First-principles data

PBEsol run on Ti substituting for Cu at the Σ5 (310)[001] symmetric tilt grain boundary in fcc Cu, one Ti atom per 0.20 nm² of boundary, pulled along its normal at 0 K with the lateral lattice held, 40-site bicrystal 3.6 Å across at its narrowest with boundaries 12 Å apart, strain counted from the clean bicrystal's length, tension positive finished: normal stress (at 18% strain) = 21.2 GPa, normal stress (at 21% strain) = 22.3 GPa, normal stress (at 22.5% strain) = 22.7 GPa, normal stress (at 23.25% strain) = 21.6 GPa